Computed values

Formula	Space group	System	Theory	Remark	Result	experimental value
CrRhPt4	Cm, no. 8	-	PET-OMat-S (machine-learned potential)	-	cell volume per atom 14.8 A^3/atom	-
(11-20) Sr2Au2PAs surface	P-6m2, no. 187	t_film = 4.4 Å	DFT (r2SCAN)	-	electron affinity (EA) 2.77 eV	-
MgLa2Sn8	Cmmm, no. 65	Ge_{Sn} (site 2 of 3), 1 out of 24	DFT-PBEsol	-	density of states N(E) averaged over approximately E_F ± 0.4 eV 0.531 states/eV per atom	-
Ba4As2S	Fd-3m	-	hybrid DFT (HSE06)	-	m_e* 0.41 m₀	-
(010) MgCd3SSe3 surface	Cm, no. 8	t_film = 10.6 Å	hybrid DFT (HSE06)	-	calculated minimum vertical band gap 2.644 eV	-
Rb3FeO3	C2/m, no. 12	Cd_{Fe}, 1 out of 4	DFT (r2SCAN)	-	total magnetization of the cell 4 μB; max. atomic spin moment m_s 3.681 μB	-
Cs2RbAsF6	Fm-3m	(110) surface, 6.6 Å film	optB88-vdW	doubtful: it includes the strain energy of another functional's geometry	specific surface energy 0.34 J/m²	-
MgCd2Cl6	C2/m, no. 12	atomically thin sheet, 3 layers thick	r2SCAN+D4	-	electron affinity (EA) 3.72 eV	-
LaScTiIr2	I-4m2, no. 119	-	DFT-PBEsol	-	cell volume per atom 20.4 A^3/atom	-
Rh5SiGe2	Pmc2_1, no. 26	-	MACE-MPA-0 (machine-learned potential)	-	polycrystalline transverse sound velocity 2.691 km/s; Debye characteristic temperature from elastic data 372.1 K	-
YAuSi	-	(001) film, about 12 Å thick (on the ordered crystal's own axes)	DFT (r2SCAN)	-	density of states N(E) averaged over approximately E_F ± 0.2 eV 0.538 states/eV per atom	-
(010) Pb2CdSSe2 surface	Imm2, no. 44	t_film = 8.9 Å	DFT-PBEsol	-	electron affinity (EA) 3.68 eV	-
TaCrN	P31m, no. 157	C_{N} (site 2 of 2), 1 out of 9	PBEsol+DMFT	-	highest long-lived on-site d-electron moment in the paramagnetic (PM) phase 0.496 μB; instantaneous d-shell moment (maximum over sites) 2.077 μB	-
Ag2Al7	P-31m, no. 162	-	SevenNet-0 (machine-learned potential)	without LO-TO splitting	highest phonon wavenumber at q = 0 (without LO–TO splitting) 263 cm⁻¹	-
Pb4GeTe5	I4, no. 79	-	DFT (r2SCAN)	-	E_f -0.40 eV per atom	-
ordered InSe0.25S1.75	Cm, no. 8	-	rVV10	-	cell volume per atom 23.9 A^3/atom	-
ordered Zr0.2Ti0.8S2	P-3m1, no. 164	neutral O_{i}, 45 atoms/cell	r2SCAN+D3(BJ)	-	maximum atomic displacement in the host lattice 0.885 Å	-
Hf2RhAl3	R-3m, no. 166	-	optB86b-vdW	-	density of states N(E) averaged over approximately E_F ± 0.4 eV 0.767 states/eV per atom	-
Co5CuAl6	Cmmm, no. 65	Mn_{Co} (site 3 of 3), 10% Mn substitution	BEEF-vdW	doubtful	total magnetization of the cell 1.849 μB	-
CrPd9Au2	P4/mmm, no. 123	neutral He_{i}, 24-atom supercell, referenced to the pure elements	SevenNet-l3i5 (machine-learned potential)	not the ground state	formation enthalpy 1.89 eV	-
Mo2VSnS8	Imm2, no. 44	-	r2SCAN+D3(BJ)	-	cell volume per atom 18.9 A^3/atom	-
Pb2ZnO2Cl2	C2/m	-	r2SCAN+rVV10	-	cell parameter a 11.50 Å; unit-cell parameter b 3.790 Å; unit-cell parameter c 7.483 Å; ρ 6.989 g/cc; average distance from each atom to its closest neighbor 2.246 Å; cell angle beta (conventional cell) 121.9 °	-
wurtzite InP	P6_3mc, no. 186	-	DFT-PBEsol	-	compression modulus 67 GPa	InP (F-43m): bulk modulus 72.9 GPa
Mg9Si5	P63/m	-	optPBE-vdW	doubtful: it includes the strain energy of another functional's geometry	E_f -0.14 eV per atom	-
MgZr3	Pmmn	(001) surface, 11.0 Å film	DFT-PBEsol	-	specific surface energy 1.45 J/m²	-
AuGa	P63/mmc	(11-20) surface, 3.8 Å film	DFT-PBEsol	-	WF 4.74 eV	-
(100) ordered Mg0.4Zn0.6S surface	I-4m2, no. 119	t_film = 3.9 Å	HISS	-	electron affinity (EA) 2.86 eV	-
Rb2Li2SeTe	P4mm, no. 99	-	vdW-DF-cx	-	cell volume per atom 29.0 A^3/atom	-
Ni5Ge3	P6_3/mcm, no. 193	neutral V_{Ni} (8-fold site), 32 atoms/cell	AM05	-	density of states N(E) averaged over approximately E_F ± 0.4 eV 0.434 states/eV per atom	-
(101) Ta5W4Pt surface	P4/mmm, no. 123	t_film = 12.7 Å	DFT (r2SCAN)	-	WF 3.94 eV	-
(110) Ru2AuAl3 surface	P4/mmm, no. 123	t_film = 8.7 Å	MS0	-	WF 4.82 eV	-
ScTi2Ru3	P4/mmm, no. 123	Ni_{Ru} (next to 6 Ru and 8 Ti), 1 out of 12	hybrid DFT (HSE06)	-	density of states N(E) averaged over approximately E_F ± 0.4 eV 0.238 states/eV per atom	-